Computed values

With DFT-r2SCAN, we obtain for monoclinic FrKTe5 (No. 8) a r²SCAN bandgap excluding SOC of 0.62 eV.

Calculations on triclinic C11H12N4O7S (No. 1) with DFT-r2SCAN yield a r²SCAN bandgap excluding SOC of 1.88 eV.

With DFT-r2SCAN, we obtain for C14H13N5OZn (P-1) a r²SCAN bandgap excluding SOC of 2.61 eV.

Calculations on rhombohedral CdRb4Sb2 (No. 166) with DFT-r2SCAN yield a r²SCAN bandgap excluding SOC of 1.09 eV.